DFT results

r²SCAN+rVV10 predicts that the band of the scissor of CH2 bonded to C and N (mixed with the antisymmetric deformation of CH3 bonded to N; the higher in wavenumber of 2 such; 2 modes per cell) at the reacting site after the step O-H* + Hf(NEtMe)4 → O-Hf(NEtMe)3* + HNEtMe on amorphous SiO₂ with a surface OH density of 4.1 nm⁻² (1.5 nm² per periodic cell) (remark: one small patch, and a learned potential made the glass; the product may have lower forms) has a contribution of the assigned motion to the band of 61 %.
r²SCAN+rVV10 gives the band of the antisymmetric deformation of SiH3 bonded to Ge (mixed with the antisymmetric deformation of SiH3 bonded to Si; 2 modes per cell) at the reacting site after the step Si2H6(g) → SiH3* + SiH3* (at neighbouring atoms of two dimers in one row (bare Si and bare Ge)) on Si (001) (2×1 phase, H-capped elsewhere) (2.4 nm² per periodic cell) (remark: the product may have lower forms) a contribution of the assigned motion to the band of 74 %.
r²SCAN+rVV10 gives the band of the antisymmetric Si-N stretch of NH bonded to two Si (mixed with the bend of NH bonded to two Si; one mode per cell) at the reacting site after the step N-H* + MoF6 → N-MoF5* + HF on β-Si₃N₄(0001) with NH₂ and NH coverages of 6.0 and 6.0 nm⁻² (1.5 nm² per periodic cell) (remark: the product may have lower forms; less sure, as it couples to atoms that were held) a contribution of the assigned motion to the band of 59 %.
r²SCAN+rVV10 predicts that the band of the antisymmetric deformation of CH3 bonded to N (mixed with the antisymmetric deformation of CH3 bonded to Si; 4 modes per cell) at the reacting site after the step O-H* + SiMe2(NMe2)2 → O-SiMe2(NMe2)* + HNMe2 on hydroxyl-covered (0001) face of alpha-Al₂O₃ with 15.3 bridged OH groups/nm² (1.4 nm² per periodic cell) (remark: the product may have lower forms) has a contribution of the assigned motion to the band of 71 %.